Calculated properties

Crystal; Space group; System; Theory; Formation energy with Fermi level at valence band top (charge +1) [eV]; Formation energy with Fermi level at valence band top (charge 0) [eV]; Formation energy with Fermi level at valence band top (charge -1) [eV]
In1 Sc1 Te3; Cmc2₁, No. 36; F substituting for Te, site 4a at 0 0.4 0.69, in the growth that favours it most; r²SCAN+rVV10 with HSE06 band edges; 1.21; 1.41; 1.88